First-principles data

| formula | space group | method | shear modulus [GPa] | Young's modulus E [GPa] | ν | theoretical density [g/cm^3] | B [GPa] | universal anisotropic index |
|---|---|---|---|---|---|---|---|---|
| CuCrSe2 | R3m | DFT (r2SCAN) | 36.8 | 96.2 | 0.31 | 5.95 | 82.3 | 0.31 |